Calculated properties

At the r2SCAN level, Ti on Hf's site in a stack of monoclinic HfO2(010) between TiN(001) electrodes with 3.7 more O per nm² (3.2 Å from the electrode's outer plane at interface 1, in the monoclinic HfO2, at a site bonded to 6 O, 9.4×10¹³ per cm²) (remark: one site in one model; not checked against measurements) shows a formation energy at the electrode's Fermi level (against hcp Ti and hcp Hf) of 1.29 eV.
According to r2SCAN, Al on Zr's site in a stack of monoclinic ZrO2(010) between TiN(001) electrodes with 5.5 more O per nm² (8.4 Å from the electrode's outer plane at interface 1, in the monoclinic ZrO2, at a site bonded to 7 O, 9.2×10¹³ per cm²) (remark: one site in one model; not checked against measurements) has a formation energy with EF pinned to the electrode's Fermi level, against fcc Al and hcp Zr of 2.84 eV.
At the LAK level, Al substituting for Zr in a stack of orthorhombic Hf0.5Zr0.5O2 sandwiched between TiN(111) electrodes (site 2.8 Å from the electrode's outer plane (interface 1), 6 O neighbours, 6.3×10¹³ /cm²) (remark: one site in one model; far spins add noise; not checked against measurements) shows a formation energy with EF pinned to the electrode's Fermi level, against fcc Al and hcp Zr of 1.02 eV.
According to PBEsol, O on N's site in a stack of amorphous Al2O3 between TiN(001) electrodes (at interface 1, in the electrode monolayer next to the oxide, with 1 Al–defect and 5 Ti–defect bonds, 8.6×10¹³ cm⁻²) (remark: one site in one model; includes a wider rearrangement of the stack; not checked against measurements) has a defect formation energy, EF set by the metal electrode, μ from the total energies of the O2 and N2 molecules of -1.72 eV.
According to LAK, the Nb_Al substitutional defect in an Mo(110)/amorphous Al2O3/Mo(110) metal-insulator-metal stack (site 2.4 Å from the electrode's outer plane (interface 1), 4 O neighbours, 8.9×10¹³ /cm²) (remark: one site in one model; includes another atom's leaving its site; includes a wider rearrangement of the stack; not checked against measurements) has a formation energy at the electrode's Fermi level (against bcc Nb and fcc Al) of 0.83 eV.
According to HSE06, La on Hf's site in a stack of monoclinic HfO2(010) between W(110) electrodes with 5.6 more O per nm² (2.7 Å from the electrode's outer plane at interface 1, at a site bonded to 6 O, 9.4×10¹³ per cm²) (remark: one site in one model; a hybrid's energy for a metal is a doubtful reference; not checked against measurements) has a formation energy for an electron chemical potential equal to the electrode Fermi level, using double-hcp La and hcp Hf as elemental references of 0.79 eV.